1. ZnO (zinc oxide), Si atom occupying a Zn lattice site complexed with a Zn vacancy (Si_Zn–V_Zn), charge +1, spin 1/2, about C1 symmetry, nucleus: Zn with 4 O at 1.94 to 2.00 Å, 2.0 Å from the atom with the most spin, the lower in isotropic coupling's size of 2 such: PBEsol on HSE06 geometries quadrupole coupling constant of ⁶⁷Zn 13.0 MHz, net spin within the atom's Voronoi cell 0.013 electrons
2. InGaZnO₄ (indium gallium zinc oxide) (P2/m, monoclinic), F atom occupying an O lattice site complexed with F in an interstitial position (F_O–Fᵢ), Ga and Zn ordered in rows, charge +2, spin 1, on the O site with 2 Ga and 2 Zn at a mean 1.99 Å, about C1 symmetry, nucleus: Zn with 5 O at 1.96 to 2.13 Å, 5.05 Å from the atom with the most spin: r2SCAN on HSE06 geometries (remark: the defect's images may have set the spin's place) quadrupole coupling constant of ⁶⁷Zn -10.0 MHz, net spin within the atom's Voronoi cell 0.013 electrons